Compound & Space group & System & Functional & Remark & Result \\
\hline
CuInSTe & Cc & - & PBEsol & - & K0 62 GPa \\
SrAuP & I-4m2 & (100) surface, 4.3 Å film & r2SCAN+SOC & - & work function φ 2.68 eV \\
Ti8C4O3 & C2/m & neutral C interstitial, 30-atom cell, from the pure elements & HSE06 & doubtful: it includes the strain energy of another functional's geometry & E_f -1.88 eV \\
CdTiN2 & Pna21 & - & PET-OMat-S+D3(BJ) (machine-learned potential) & - & formation energy -0.76 eV per atom \\
PuSi2 & P6/mmm & V_Si (q = 0), 36 atoms per supercell & PBEsol+SOC & not the ground state & density of states within about 0.4 eV of the Fermi energy 1.703 states/eV per atom; maximum local spin moment 4.329 Bohr magnetons; max. abs. orbital moment on a single atom 2.459 Bohr magnetons \\
Ca2Cu3ZnGe4 & P-4m2 & Ca_Cu (q = 0) (4-fold site), relative to the pure elements, supercell of 30 atoms & r2SCAN+D3(BJ) & - & E_f 0.82 eV \\
NaICl2 & P63/mmc & - & PET-OMAD-S (machine-learned potential) & - & atomic volume 31.9 Å³ per atom \\
LaRhGe & C2/m & (110) surface, 8.2 Å film & PET-MAD-S 1.6 (machine-learned potential) & - & surface energy σ 1.39 J m-2 \\